Computed values

formula; case; theory; remark; length of the new H-N bond in the product [Å]; length of the new S-Si bond in the product [Å]
β-Si3N4(0001) with 6.0 OH and 6.0 NH per nm²; "reaction BuSH → SBu* + H* (by S-H scission, opening one of the surface's Si-N bonds; BuSH = butanethiol), 1.50 nm² cell"; r2SCAN+rVV10; the slab has a lower form; 1.02; 2.18